Computed values

We ran r2SCAN+rVV10 on the (110) surface of rutile (P42/mnm) GeO2 (with water at a chemical potential of -1.0 eV from a free molecule's energy at 0 K, lowest termination found) (remark: this method missed its lab check) and found that its surface free energy is 0.85 J m-2.